Calculations on Ni5PdSe8 (F-43m) with DFT-r2SCAN yield a volume per atom of 18.2 Å³/atom. With DFT-r2SCAN, we obtain for RbBi(SeO4)2 (R-3, rhombohedral) a Bader volume averaged over Rb sites of 26.6 Å³, a Bader volume averaged over Bi sites of 17.9 Å³, a Bader volume averaged over Se sites of 8.6 Å³ and a Bader volume averaged over O sites of 17.5 Å³. With DFT-r2SCAN, we obtain for Co2Ni5Ir2 (P-1, triclinic) a bare plasma frequency ω_pl of 4.22 eV, an rms Fermi velocity ⟨v_F²⟩^(1/2) of 2.79 ×10⁵ m/s, an electrical resistivity times electron MFP of 9.53 ×10⁻¹⁶ Ω m², a min. plasma freq. of 3.65 eV, a maximum plasma frequency of 4.74 eV and a resistivity–mean free path product along the best axis of 8.17 ×10⁻¹⁶ Ω m². With DFT-r2SCAN, we obtain for MgPd2F8 (C2/m, monoclinic) a n(Pd 4d) per atom summed over filled states of 7.9, an occupied Pd 4d band centre relative to the VBM of -2.52 eV, a n(F 2p) per atom summed over filled states of 5.6 and an occupied F 2p band centre relative to the VBM of -3.15 eV. Calculations on CsNaB2Cl8 (P-3, trigonal) with r2SCAN+rVV10 shifted to the HSE06 gap yield a static refractive index n(0) of 1.68, an electronic part of the relative permittivity (ε_el) of 2.84, a refractive index at 589 nm of 1.70, a long-wavelength refractive-index anisotropy of 0.007, a double refraction for 589 nm light of 0.008 and an Abbe number of 54. With DFT-r2SCAN, we obtain for Mg4Ir7P6 (Im-3m, cubic) (remark: metallic, and in good metals electrons carry most of the heat) a ratio of bulk modulus to shear modulus of 2.21, a P-wave velocity V_P of 5.33 km/s, a shear wave velocity of 2.84 km/s, an average sound speed v_avg of 3.17 km/s, a Debye temperature θ_D of 388 K and a minimum lattice contribution to the thermal conductivity of 1.0 W/m-K. With DFT-r2SCAN, we obtain for La2Pd4BiAs3 (P-4m2, tetragonal) a bare plasma frequency ω_pl of 3.32 eV, an rms Fermi velocity ⟨v_F²⟩^(1/2) of 3.85 ×10⁵ m/s, an electrical resistivity times electron MFP of 18.9 ×10⁻¹⁶ Ω m², a min. plasma freq. of 2.43 eV, a maximum plasma frequency of 3.69 eV and a resistivity–mean free path product along the best axis of 15.3 ×10⁻¹⁶ Ω m². With DFT-r2SCAN, we obtain for Y2Te4SO14 (P-1, triclinic) a d_NN(S–O) of 1.47 Å, a d_NN(Te–O) of 1.84 Å and a d_NN(Y–O) of 2.16 Å. With DFT-r2SCAN, we obtain for NiRu3As8 (P2/m, monoclinic) an absorption cross section per unit volume of a small sphere in water from 400 to 700 nm of 6.1 μm²/μm³ and an absorption cross section per unit volume of a small sphere in water from 700 to 1350 nm of 2.8 μm²/μm³. With r2SCAN shifted to the HSE06 gap, we obtain for CsCO2N5 (C2/c) a n (λ = 589 nm, E at 52° to c) of 1.64, a n (E ∥ b, λ = 589 nm) of 1.76 and a refractive index at 589 nm in a direction 37° from the a axis of 1.84. Calculations on K2MoBr4F2 (Fmmm, orthorhombic) with r2SCAN+U+rVV10 yield a convex hull distance ΔE_hull of 27 meV per atom and a ρ of 3.72 g/cm3. Calculations on IrAg2Zn5 (I4/mmm, tetragonal) with DFT-r2SCAN (remark: metallic, and in good metals electrons carry most of the heat) yield a ratio of bulk modulus to shear modulus of 2.73, a P-wave velocity V_P of 4.30 km/s, a shear wave velocity of 2.13 km/s, an average sound speed v_avg of 2.40 km/s, a Debye temperature θ_D of 292 K and a minimum lattice contribution to the thermal conductivity of 0.80 W/m-K. Calculations on NASICON-type AgSn2(PO4)3 with DFT-r2SCAN yield a ratio of bulk modulus to shear modulus of 2.42, a P-wave velocity V_P of 7.08 km/s, a shear wave velocity of 3.65 km/s, an average sound speed v_avg of 4.09 km/s, a Debye temperature θ_D of 510 K and a minimum lattice contribution to the thermal conductivity of 1.4 W/m-K. Calculations on Li2MnSnCl8 (P2/m, monoclinic) with r2SCAN+U+rVV10 yield a m_e* of 0.90 m_e. With r2SCAN+U, we obtain for CsSrNpBr6 (P-31c, trigonal) an absolute difference between majority- and minority-spin VBM energies of 1.60 eV and an opposite-spin CBM relative to the overall CBM of 0.85 eV. With DFT-HSE06, we obtain for zinc(II) fluoride (Pa-3, cubic) a computed electronic band gap of 6.09 eV. In experiments on ZnF2 (P42/mnm), the band gap is 7.0 eV. With DFT-r2SCAN, we obtain for CuAu4Al2 (R-3m) a bare plasma frequency ω_pl of 6.89 eV, an rms Fermi velocity ⟨v_F²⟩^(1/2) of 11.4 ×10⁵ m/s, an electrical resistivity times electron MFP of 12.4 ×10⁻¹⁶ Ω m², a min. plasma freq. of 5.07 eV, a maximum plasma frequency of 7.63 eV and a resistivity–mean free path product along the best axis of 10.4 ×10⁻¹⁶ Ω m². Calculations on Tl3Ce2VSe6 (C2/m, monoclinic) with r2SCAN+rVV10 yield a total magnetic moment per atom of 0.21 Bohr magnetons per atom. Calculations on Zr3Fe (Immm, orthorhombic) with DFT-r2SCAN yield a d_NN(Zr–Fe) of 2.65 Å. With DFT-r2SCAN, we obtain for CaRhGa5 (P4/mmm, tetragonal) an absorption cross section per unit volume of a small sphere in water from 400 to 700 nm of 13 μm²/μm³ and an absorption cross section per unit volume of a small sphere in water from 700 to 1350 nm of 3.9 μm²/μm³. With DFT-r2SCAN, we obtain for CaPd2Ga3 (P6/mmm, hexagonal) a magnitude of e²qQ/h at the Ga site of 31.9 MHz and a highest Ga NQR frequency of 16.6 MHz. With DFT-r2SCAN, we obtain for Li3NpTi2Se6 (C2/m, monoclinic) a Bader volume averaged over Li sites of 3.9 Å³, a Bader volume averaged over Np sites of 20.8 Å³, a Bader volume averaged over Ti sites of 11.0 Å³ and a Bader volume averaged over Se sites of 32.8 Å³. Calculations on Nb5VRu2 (I4/mmm, tetragonal) with DFT-r2SCAN yield a CIELAB lightness L* of 86, an a* coordinate in CIELAB color space of -1, a CIELAB b* of 5 and a chroma C* of 5. Calculations on TiMnRhGe (F-43m, cubic) with DFT-r2SCAN yield a convex hull distance ΔE_hull of 134 meV per atom, a cohesive energy per atom of 4.84 eV/atom and a ρ of 8.81 g/cm3.